First-principles data

| compound | space group | method | remark | calculated absorption threshold measured from the band-gap energy [eV] | energy at which direct absorption first reaches 10 per micrometre [eV] | absorption coefficient at 589 nm from direct transitions [per μm] | photovoltaic efficiency limit of a 0.5 μm film from direct optical transitions [%] |
|---|---|---|---|---|---|---|---|
| SrZnAsBr | R-3m | r²SCAN+rVV10 shifted to the HSE06 gap | - | 0.77 | 2.51 | 0.65 | 13.3 |
| Bi3FeO7 | P21 | r²SCAN+U shifted to the HSE06 gap | - | 0.24 | 1.98 | 15 | 26.1 |
| C14H13ClN2PdS | P-1 | r²SCAN+rVV10 shifted to the HSE06 gap | - | 0.05 | 2.53 | 0.00 | 15.0 |
| Y2MoO5 | Pnma | r²SCAN+U shifted to the HSE06 gap | - | 0.88 | 4.88 | 0.00 | 2.5 |
| Mg3ZrTi2N6 | C2/m | r²SCAN shifted to the HSE06 gap | - | 1.23 | 2.92 | 0.00 | 4.9 |
| K2CuPu3O12 | C2/m | r²SCAN shifted to the HSE06 gap | - | 0.01 | 2.60 | 0.00 | 16.4 |
| Ba2ScNpS6 | P21/c | r²SCAN+rVV10 shifted to the HSE06 gap | - | 0.10 | 2.02 | 16 | 27.6 |
| Cs3SnGe2Cl9 | P-3m1 | r²SCAN+rVV10 shifted to the HSE06 gap | - | 0.03 | 2.28 | 8.2 | 31.8 |
| Ca4Sb3 | Pbam | r²SCAN+rVV10 shifted to the HSE06 gap | - | 0.81 | 1.99 | 18 | 12.5 |
| Ba5Bi2OTe | P4/mmm | r²SCAN+rVV10 shifted to the HSE06 gap | - | 0.04 | 1.80 | 20 | 28.8 |
| KPu2Br5 | Immm | r²SCAN+rVV10 shifted to the HSE06 gap | - | 0.02 | 0.83 | 3.1 | 24.5 |
| Cs2IrBrCl5 | I4mm | r²SCAN+rVV10 shifted to the HSE06 gap | - | 0.09 | 1.44 | 0.95 | 25.0 |
| NaBa3NbS6 | R-3c | r²SCAN+rVV10 shifted to the HSE06 gap | - | 0.02 | 2.06 | 14 | 25.9 |
| AlPSe4 | C2/c | r²SCAN+rVV10 shifted to the HSE06 gap | - | 0.39 | 3.41 | 0.00 | 9.2 |
| Ba2ZrS4 | I4/mmm | r²SCAN+rVV10 shifted to the HSE06 gap | - | 0.31 | 2.66 | 0.93 | 19.0 |
| Rb2UO2Se2 | C2/m | r²SCAN shifted to the HSE06 gap with spin–orbit coupling | - | 0.11 | 2.37 | 1.2 | 19.4 |
| Li3TbEr2Se6 | C2/m | r²SCAN shifted to the HSE06 gap | 4f levels left out | 1.17 | 3.61 | 0.00 | 0.7 |
| LaNiI | P-3m1 | r²SCAN+rVV10 shifted to the HSE06 gap | - | 0.10 | 0.50 | 26 | 5.8 |
| EuHfS3 | Pnma | r²SCAN shifted to the HSE06 gap | - | 0.11 | 1.43 | 24 | 30.6 |
| C18H12CuN6S4 | P-1 | r²SCAN+rVV10 shifted to the HSE06 gap | - | 0.10 | 2.81 | 3.5 | 10.5 |
| CuPdO3 | P-1 | r²SCAN shifted to the HSE06 gap | - | 0.12 | 2.58 | 0.00 | 11.7 |
| Ca2RuP4 | Pbca | r²SCAN shifted to the HSE06 gap | - | 0.21 | 1.59 | 29 | 27.1 |
| Rb3U2NpSe6 | C2/m | r²SCAN+rVV10 shifted to the HSE06 gap | - | 0.05 | 1.43 | 9.3 | 31.6 |
| Ra2CdAs2 | Cmc21 | r²SCAN+rVV10 shifted to the HSE06 gap | - | 0.21 | 2.00 | 12 | 21.2 |
| YCuMgSe3 | P21/m | r²SCAN shifted to the HSE06 gap | - | 0.53 | 3.21 | 1.0 | 20.9 |
| CaSnO2S | P4mm | r²SCAN shifted to the HSE06 gap | - | 0.56 | 4.29 | 0.81 | 15.5 |
| RbNd2CuSeS3 | Cmcm | r²SCAN+rVV10 shifted to the HSE06 gap | 4f levels left out | 0.39 | 3.33 | 1.1 | 13.5 |
| Pb2VBr6 | R-3 | r²SCAN+U+rVV10 shifted to the HSE06 gap | - | 0.59 | 4.33 | 0.00 | 3.4 |
| Na2SrZnSb2 | Pmc2_1 | r²SCAN+rVV10 shifted to the HSE06 gap | - | 0.19 | 2.12 | 9.5 | 17.8 |
| BaCu4Se3 | Cmcm | r²SCAN shifted to the HSE06 gap | - | 0.51 | 2.21 | 8.3 | 16.6 |
| YCoH4 | Cmcm | r²SCAN shifted to the HSE06 gap | - | 0.91 | 2.58 | 1.6 | 10.7 |
| TiGeMoO6 | P-31c | r²SCAN+U shifted to the HSE06 gap | - | 0.31 | 2.91 | 1.7 | 15.9 |